Crystal; Symmetry; System; Method; Remark; Ionization energy [eV]
monoclinic WMoO4; Cm, #8; 2D slab, 2 ML; r2SCAN+D3(BJ); -; 6.55
monoclinic AlB5N6; Cm, #8; 2D slab, 1L nanosheet; HSE06@PBE; doubtful; 6.42
monoclinic InGa5Se6; Cm, #8; 2D slab, 1L nanosheet; r2SCAN+D3(BJ); doubtful; 6.04
Al3BN4; -; 2D slab; rSCAN; -; 5.63